BEEF-vdW, on RPBE's structures gives Pd<sub>13</sub>Te<sub>2</sub> (010) (P-1, #2) a BEEF-vdW hydrogen adsorption energy E<sub>ads</sub> of -0.36 eV, a BEEF-vdW sulfur adsorption energy E<sub>ads</sub> of -1.38 eV and a ΔE_H* − ΔE_S* from BEEF-vdW of 1.03 eV.